Compound, System, Theory, Remark, Formation energy at the VBM for charge state 0 [eV]
cuprite-type Ag₂O, "O vacancy, Δμ from equilibrium with the host's decomposition products", r²SCAN with HSE06 band edges, further charges may be stable, 0.34